| compound | space group | system | theory | remark | mean nearest-neighbor separation [Å] | extent of the slab's atomic coordinates along the surface normal [Å] | shortest interatomic distance [Å] |
|---|---|---|---|---|---|---|---|
| V3Mn | Cmmm | (010) surface, 6.4 Å film | PBE | doubtful | 2.444 | 4.224 | 2.399 |